DFT results

| compound | symmetry | case | theory | remark | result | experiment |
|---|---|---|---|---|---|---|
| monoclinic gallium(III) oxide | - | (001) in-plane biaxial strain of -3% | GGA-PBEsol | - | calculated direct gap E$_g$,dir 2.539 eV | unstrained Ga2O3 (β, C2/m): smallest direct gap = 4.9 eV (ARPES) |
| LaNaGeO$_4$ | No. 129 | - | GGA-PBEsol | - | formation energy from the elements -2.38 eV per atom | - |
| CuBaO$_4$ | No. 2 | - | GGA-PBEsol | doubtful | hole effective mass (harmonic mean over directions) 2.696 m₀ | - |
| TaMo5 | Cmmm | +2% biaxial strain in the (001) plane, other dimensions held | GGA-PBEsol | without LO-TO splitting | top zone-centre optical mode 255 cm-1 | - |
| AlCuCoTi | No. 47 | - | PET-OMat-S (machine-learned potential) | - | compression modulus 144 GPa | - |
| ZrMo2O8 | Pmn21 | +1.6% biaxial strain in the (001) plane, other dimensions held | GGA-PBEsol | - | E(ε) − E(0) 3.635 meV atom⁻¹; average in-plane stress (σ$_{xx}$ + σ$_{yy}$)/2 (tensile > 0) 1.810 GPa | - |
| GaNaFr$_2$F$_6$ | No. 225 | same cell size and shape as Fr$_2$NaInF$_6$ | HSE06+BSE | - | E$_b$^exc of the direct-exciton ground state 1.399 eV; energy of the lowest optically active exciton 6.407 eV; 589 nm refractive index with excitonic contributions included 1.595 | - |
| RhAsTe | No. 31 | - | PET-OMAD-S (machine-learned potential) | without LO-TO splitting | top zone-centre optical mode 250 cm-1 | - |
| Ru$_9$MoNb$_2$ | No. 164 | - | HSE06 hybrid DFT | without LO-TO splitting | top zone-centre optical mode 224 cm-1 | - |
| Ni3Cu | I4/mmm | - | GGA-PBEsol | - | atomic volume 10.6 Å3/atom | - |
| Al$_4$AgMg | No. 12 | - | GGA-PBEsol | - | wavenumber of the lowest-lying optical phonon at the Brillouin zone centre (negative if imaginary) 81.86 cm-1 | - |
| ZnAuCuGeS$_4$ | No. 82 | - | PBEsol+D3(BJ) | doubtful: it includes the strain energy of another functional's geometry | formation energy from the elements -0.41 eV per atom | - |
| In$_3$NAsSb | No. 156 | - | GGA-PBEsol | doubtful | intrinsic resistivity at 300 K 111.7 μΩ·cm | - |
| Ga$_2$Fe$_2$Ge | No. 164 | - | TM | not the ground state | atomic volume 14.0 Å3/atom | - |
| Lu$_4$CS$_2$ | No. 65 | - | SevenNet-l3i5 (machine-learned potential) | without LO-TO splitting | top zone-centre optical mode 402 cm-1 | - |
| MoSiC$_2$ | No. 31 | - | MACE-MPA-0 (machine-learned potential) | - | formation energy from the elements 0.16 eV per atom | - |